Calculated properties

Q: What does transition-state theory on optB88-vdW//r2SCAN+rVV10 give for the reaction O-[C3H9Si]* + GaCl3 → O-GaCl2* + [C3H9Si]Cl at a full inhibitor layer of (dimethylamino)trimethylsilane (bound by SiMe3(NMe2) + H* → SiC3H9* + C2H7N; 2.8 per nm²), less one molecule per cell, on amorphous SiO2 with 4.1 OH per nm² (1.45 nm² cell, gas at 10 Pa) (remark: not checked against measurements; one patch of a glass that a learned potential made; the slab has a lower form; with estimated vibrations)?
A: The common logarithm of the net per-site reaction rate in s⁻¹ at 150 °C, competition from other reactions ignored is -6.2, the common logarithm of the net per-site reaction rate in s⁻¹ at 250 °C, competition from other reactions ignored is -5.1 and the common logarithm of the net per-site reaction rate in s⁻¹ at 350 °C, competition from other reactions ignored is -4.4.